1. Li2InBS4 (I-4): DFT-PBEsol electron effective mass 0.41 mₑ